- CH$_{3}$-terminated amorphous SiO$_{2}$ (4.1 Si-CH$_{3}$ nm⁻²), C atom (in a molecule with no bond to the surface; bonded to N and 2 C) of intact adsorbed aniline, coverage 0.69 × 10¹⁴ cm⁻²: r2SCAN ΔSCF on r2SCAN+rVV10 geometries (remark: not checked against measurements; one small patch, and a learned potential made the glass) core-level C 1s binding-energy shift (relative to C bonded to N and 2 C in gaseous aniline) -1.24 eV, initial-state part of the C 1s shift (relative to C bonded to N and 2 C in gaseous aniline) -0.35 eV, final-state (screening) part of the C 1s shift (relative to C bonded to N and 2 C in gaseous aniline) -0.89 eV